Within optB88-vdW, half-Heusler ZrRhBi is found to have a compression modulus of 125 GPa.